tetragonal Ca2Pd5Zn2Sb (P4/mbm) by DFT (r2SCAN) -> imaginary part of the interband dielectric function at 0.5 eV 40, imaginary part of the interband dielectric function at 0.75 eV 38, imaginary part of the interband dielectric function at 1 eV 34, imaginary part of the interband dielectric function at 1.25 eV 38, imaginary part of the interband dielectric function at 1.5 eV 32, imaginary part of the interband dielectric function at 2 eV 17
rhombohedral Na2ScPuO6 (R-3) by r2SCAN+U -> number of electrons in occupied 2p states per O atom 4.7, barycentre of the filled part of the O 2p band referenced to the valence band edge Ev -1.89 eV
orthorhombic PdPtP (Pnma) by DFT (r2SCAN) -> V/N 15 Å³/atom
Na2Ga2O2SeS (Pm) by hybrid DFT (HSE06) -> theoretical minimum direct band gap 3.57 eV, theoretical SOC-corrected band gap 3.49 eV